DFT (PBE) predicts that Cs4LiAgBi2 (No. 12) (1/1 SL) has an Ag–neighbour distance averaged over the 2 closest atoms of 2.817 Å and a Li–neighbour distance averaged over the 2 closest atoms of 2.780 Å.